Computed values

* interstitial O near the orthorhombic HfO2(100)/amorphous SiO2 interface, d = 0.5 Å from interface 1 (a-SiO2 side), Hf_1O_1 neighbour shell at q = +1, Hf_1Si_1 at q = -2: r2SCAN meta-GGA (remark: one site in one model; a metastable level in HSE06; the same calculation in HSE06 missed its lab check) thermodynamic transition level (+1/0) with respect to the valence band maximum of orthorhombic HfO2 1.26 eV, thermodynamic transition level (0/-1) with respect to the valence band maximum of orthorhombic HfO2 1.46 eV, thermodynamic transition level (-1/-2) with respect to the valence band maximum of orthorhombic HfO2 0.81 eV